At the r2SCAN meta-GGA level, Al2SnO4F2 [Pnma] shows a formation energy per atom of -2.92 eV atom⁻¹.

According to r2SCAN+rVV10, C16H15BrN2O2 [P2_1, monoclinic] has a formation energy per atom of -0.07 eV atom⁻¹.

According to r2SCAN meta-GGA, CrCa2N3 [C2/c, monoclinic] has a formation energy per atom of -1.12 eV atom⁻¹.

At the r2SCAN meta-GGA level, Sr2Au3Al4Sn [P-4m2] shows a formation energy per atom of -0.62 eV atom⁻¹.

According to r2SCAN meta-GGA, PuSe2 (plutonium diselenide) [P4/nmm, tetragonal] has a formation energy per atom of -1.65 eV atom⁻¹.

At the r2SCAN meta-GGA level, Al4IrCa [Pmma, orthorhombic] shows a formation energy per atom of -0.65 eV atom⁻¹.

According to r2SCAN meta-GGA, RhIr8 [I4/mmm] has a formation energy per atom of -0.01 eV atom⁻¹.

According to r2SCAN+rVV10, BeSnSb2 [I-42d] has a formation energy per atom of -0.03 eV atom⁻¹.